- lime (CaO), ε_biax = -2% in the (110) plane: rigid-ion Morse (force field) energy relative to the unstrained cell 7.875 meV/atom, mean in-plane stress, positive in tension -4.784 GPa
- In2Al2NP3 in Pmm2, #25, -3% uniaxial deformation along [010]: r2SCAN+SOC energy relative to the unstrained cell 8.236 meV/atom, uniaxial stress, positive in tension -4.473 GPa
- 4H-Ag in P6_3/mmc, #194, ε_biax = -2% in the (0001) plane: optB88-vdW (remark: doubtful) energy relative to the unstrained cell 9.998 meV/atom
- ordered GaAs0.5Sb0.5 in P3m1, #156, +2.4% uniaxial deformation along [11-20]: WC energy relative to the unstrained cell 3.713 meV/atom, uniaxial stress, positive in tension 2.010 GPa